NbAu2 [Cmcm] was studied in DFT-PBEsol, where its electrical resistivity at 300 K equals 46.0 μΩ·cm.

Hf2ZrAg [P4/mmm] was studied in DFT-PBEsol, where its electrical resistivity at 300 K equals 33.6 μΩ·cm.

Within DFT-PBEsol, Ti2VMoN4 [P-6m2] is found to have an electrical resistivity at 300 K of 47.1 μΩ·cm.

Within DFT-r2SCAN, Nb4B2SnP [P-6m2] is found to have an electrical resistivity at 300 K of 25.5 μΩ·cm.

Within DFT-PBEsol, LaZnAs [P3m1] (remark: doubtful) is found to have an electrical resistivity at 300 K of 51.1 μΩ·cm.

OsB (osmium monoboride) [Immm] was studied in DFT-PBEsol, where its electrical resistivity at 300 K equals 9.1 μΩ·cm.

Within DFT-PBEsol, Zn3GaO4 [I-42m] is found to have an electrical resistivity at 300 K of 17.6 μΩ·cm.

RhNiSi4 [R-3m] was studied in DFT-r2SCAN, where its electrical resistivity at 300 K equals 13.5 μΩ·cm.

Rh2Ni2AsP [P4mm] was studied in DFT-PBEsol, where its electrical resistivity at 300 K equals 15.0 μΩ·cm.

Ti4AsInN2 [P-6m2] was studied in DFT-PBEsol, where its electrical resistivity at 300 K equals 38.6 μΩ·cm.

As measured, TiN (fcc, Fm-3m) has a resistivity of 21.7 μΩ cm (293 K). TiN (titanium(III) nitride) [P6_3/mmc] (atoms initially in the NiAs-type arrangement) was studied in DFT-PBEsol, where its electrical resistivity at 300 K equals 18.5 μΩ·cm.

Within DFT-PBEsol, Y2LaInO [P4/mmm] is found to have an electrical resistivity at 300 K of 26.6 μΩ·cm.

Within DFT-PBEsol, Ag3Te2 [P4mm] is found to have an electrical resistivity at 300 K of 31.9 μΩ·cm.

Lu2N [P-3m1] (lattice parameters set to Y2N values) was studied in DFT-PBEsol, where its electrical resistivity at 300 K equals 45.0 μΩ·cm.

Within DFT-r2SCAN, TaNb2MoP4 [P3m1] (on the lattice of TaW2MoP4) is found to have an electrical resistivity at 300 K of 23.6 μΩ·cm.

In the lab, TiNbAlC (P63/mmc) shows a resistivity of 78 μΩ cm (300 K). Within DFT-PBEsol, TiNbAlC [P6_3mc] is found to have an electrical resistivity at 300 K of 17.9 μΩ·cm.

Within DFT-r2SCAN, MgHf2C [R3m] is found to have an electrical resistivity at 300 K of 24.9 μΩ·cm.

Within DFT-r2SCAN, BaNiZnAs2 [I-4m2] is found to have an electrical resistivity at 300 K of 56.1 μΩ·cm.

Within DFT-PBEsol, Sc4TiC4 [I4/m] is found to have an electrical resistivity at 300 K of 55.6 μΩ·cm.

ZrWAg [P4/nmm] was studied in DFT-PBEsol, where its electrical resistivity at 300 K equals 20.8 μΩ·cm.

MgScCu2 [P6_3/mmc] was studied in DFT-r2SCAN, where its electrical resistivity at 300 K equals 20.7 μΩ·cm.

NbTa2Mo [Fm-3m] was studied in DFT-r2SCAN, where its electrical resistivity at 300 K equals 11.4 μΩ·cm.

Ba2HfTaO6 [Fm-3m] was studied in DFT-r2SCAN, where its electrical resistivity at 300 K equals 16.9 μΩ·cm.

Zr2ZnIn [Pmmm] was studied in DFT-r2SCAN, where its electrical resistivity at 300 K equals 30.0 μΩ·cm.